Simulation summary

PbSnTe3Zn in Imm2, constrained to the PbCdSnTe3 lattice / DFT-PBEsol / average nearest-neighbor distance: 2.990 Å / mean distance d_avg of the 6 nearest atoms from the Zn site: 2.997 Å
TiVTa2O8 in Imm2 / optB86b-vdW (remark: doubtful: it includes the strain energy of another functional's geometry) / formation energy: -3.0 eV/atom
O8SSeTe2 in Cm, (010) biaxial strain, ε = +3% / DFT-PBEsol / lowest ω_opt(Γ) (< 0 if imaginary): -54.73 cm^-1 / average electronic part of the relative permittivity: 4.540 / polarization-averaged long-wavelength refractive index: 2.131
TiMoNi in Fmmm / revTPSS (remark: doubtful: it includes the strain energy of another functional's geometry) / formation energy: -0.2 eV/atom